Simulation summary

DFT (r2SCAN) run on tetragonal SrMg2V2O8 (I4_1cd, No. 110) finished: position of the strongest infrared absorption band = 796 cm⁻¹, maximum IR mode intensity = 3240 km/mol, sum of infrared (IR) band intensities = 9458 km/mol, max. polar LO freq. = 948 cm⁻¹
DFT (r2SCAN) run on hexagonal Hf5Si3 (P6_3/mcm, No. 193) finished: phonon energy at 50% accumulation of the 77 K electrical resistivity = 13 meV
DFT (r2SCAN) run on MgPt5As (P4/mmm) finished: bulk resistivity at room temperature = 15.0 micro-ohm cm
r²SCAN+rVV10 run on orthorhombic CsSmZnTe3 (Cmcm, No. 63) finished: mean vibrational wavenumber of the Cs sublattice = 54 cm⁻¹, mean vibrational wavenumber of the Sm sublattice = 96 cm⁻¹, mean vibrational wavenumber of the Zn sublattice = 123 cm⁻¹, mean vibrational wavenumber of the Te sublattice = 98 cm⁻¹
r²SCAN + spin-orbit coupling run on rhombohedral Ba3V2S8 (R-3m, No. 166), p-type conduction finished: largest ratio of power factor to scattering time at 300 K = 15 ×10¹⁰ W/(m K² s), largest ratio of power factor to scattering time at 600 K = 36 ×10¹⁰ W/(m K² s), largest ratio of power factor to scattering time at 900 K = 49 ×10¹⁰ W/(m K² s)
DFT (r2SCAN) run on Na2PdSe2 (Cmc21) finished: constant-volume specific heat capacity at 298 K = 0.385 J/(g K)
DFT (r2SCAN) run on tetragonal Be2SnSiP4 (I-4, No. 82) finished: temperature derivative of the valence band maximum energy at 300 K without thermal expansion = 0.12 meV/K, zero-point shift ΔE_VBM without lattice expansion = 39 meV, electron–phonon renormalisation of the valence band maximum at 300 K with fixed lattice parameters = 59 meV
DFT (r2SCAN) run on Pt3Ge2 (Pnma) finished: rms vibrational amplitude of Pt in the a direction at 298 K = 0.077 Å, √⟨u_b²⟩ of Pt at 298 K = 0.074 Å, rms displacement of Pt along c at 298 K = 0.099 Å, rms vibrational amplitude of Ge in the a direction at 298 K = 0.089 Å, √⟨u_b²⟩ of Ge at 298 K = 0.079 Å, rms displacement of Ge along c at 298 K = 0.079 Å
hybrid DFT (HSE06) run on tetragonal TmPO4 (I4_1/amd, No. 141), n-type conduction finished: largest ratio of power factor to scattering time at 300 K = 17 ×10¹⁰ W/(m K² s), largest ratio of power factor to scattering time at 600 K = 45 ×10¹⁰ W/(m K² s), largest ratio of power factor to scattering time at 900 K = 71 ×10¹⁰ W/(m K² s)
r²SCAN+rVV10 run on monoclinic K4CuAgAs2 (C2/m, No. 12), calculated at 300 K finished: median mean free path of heat carriers = 13 nm, κ-weighted median phonon speed = 2.0 km/s, median lifetime of heat-carrying phonons = 6.2 ps
DFT (r2SCAN) run on LaMg2TaN4 (Pmn21) finished: ε_s = 12.8
DFT (r2SCAN) run on PbZrO4 (I41md) (remark: signs depend on the cell's orientation) finished: NLO coefficient d33 = -2.43 pm/V, NLO coefficient d31 = -0.92 pm/V
r²SCAN+rVV10 run on monoclinic PdSiSe3 (C2/m, No. 12) finished: ω_max = 467 cm⁻¹, highest longitudinal-optic mode frequency at the Brillouin zone centre = 467 cm⁻¹, average phonon frequency ⟨ω⟩ = 197 cm⁻¹, Debye temperature from the first moment of the phonon density of states = 377 K, largest phonon DOS gap = 89 cm⁻¹, zero-point energy (ZPE) = 36.6 meV per atom
DFT (r2SCAN) run on MoAl3 (C2/m), at 600 K finished: median mean free path of heat carriers = 17 nm, κ-weighted median phonon speed = 4.1 km/s, median lifetime of heat-carrying phonons = 3.6 ps
HSE06 + spin-orbit coupling run on langasite-type Ca3Al3NbSi2O14, n-type conduction finished: Seebeck coefficient S at T = 300 K and doping concentration 1e+18 cm⁻³ = -720 uV/K, Seebeck coefficient S at T = 300 K and doping concentration 1e+19 cm⁻³ = -522 uV/K, Seebeck coefficient S at T = 300 K and doping concentration 1e+20 cm⁻³ = -324 uV/K, Seebeck coefficient S at T = 300 K and doping concentration 1e+21 cm⁻³ = -131 uV/K
r²SCAN+rVV10 run on Hg2GeO4 (Fddd), at 300 K finished: median group velocity of heat-carrying phonons along the direction of highest thermal conductivity = 1.7 km/s, median relaxation time τ of the heat carriers in the direction of maximum thermal conductivity = 9.2 ps
hybrid DFT (HSE06) run on Nb3Sb(PO4)6 (R3) finished: ε_inf = 3.28, optical index n = 1.81, birefringence = 0.037, R (below E_g) = 0.083, electronic dipole polarizability = 50.8 Å³ per formula unit
HSE06 + spin-orbit coupling run on orthorhombic Rb2TeSe2 (Cmc2_1, No. 36) finished: thermoelectric power of the undoped crystal at 900 K = -557 uV/K
DFT (r2SCAN) run on KNaGdNbO5 (P4/nmm) finished: mean on-site interatomic force constant (IFC) for K = 33 N/m, mean on-site interatomic force constant (IFC) for Na = 84 N/m, mean on-site interatomic force constant (IFC) for Gd = 179 N/m, mean on-site interatomic force constant (IFC) for Nb = 642 N/m, mean on-site interatomic force constant (IFC) for O = 195 N/m
DFT (r2SCAN) run on α-CaH2, calculated at 600 K finished: cubic anharmonic force as a percentage of the harmonic force at classical thermal displacements = 27, Γ_4ph as a percentage of Γ_total for heat-carrying phonons = 19, coherence contribution to lattice thermal conductivity in percent = 12
DFT (r2SCAN) run on triclinic Na2HfSi2O7 (P-1, No. 2), calculated at 300 K finished: cubic anharmonic force as a percentage of the harmonic force at classical thermal displacements = 14, Γ_4ph as a percentage of Γ_total for heat-carrying phonons = 17, coherence contribution to lattice thermal conductivity in percent = 22
DFT (r2SCAN) run on orthorhombic Sr2Fe3O3Se2 (Pbam, No. 55), calculated at 600 K finished: intragrain lattice thermal conductivity along a for a grain size of 100 nm = 1.1 W/(m·K), lattice contribution to the thermal conductivity along b within one grain of size 100 nm = 0.72 W/(m·K), lattice thermal conductivity along the c axis within a single 100 nm grain = 1.8 W/(m·K)
DFT (r2SCAN) run on omega-WB2 finished: mean on-site interatomic force constant (IFC) for W = 336 N/m, mean on-site interatomic force constant (IFC) for B = 272 N/m
DFT (r2SCAN) run on monoclinic Ca2InRhO6 (P2_1/c, No. 14) finished: rms vibrational amplitude of Rh in the a direction at 298 K = 0.055 Å, √⟨u_b²⟩ of Rh at 298 K = 0.054 Å, rms displacement of Rh along c at 298 K = 0.055 Å, rms vibrational amplitude of O in the a direction at 298 K = 0.084 Å, √⟨u_b²⟩ of O at 298 K = 0.084 Å, rms displacement of O along c at 298 K = 0.087 Å